Simulation summary

crystal, space group, system, method, DOS near EF (about ±0.2 eV) [states/eV per atom]
tetragonal intermetallic AuPd, "I41/amd, #141", on the lattice of PtPd, LDA (VWN), 0.759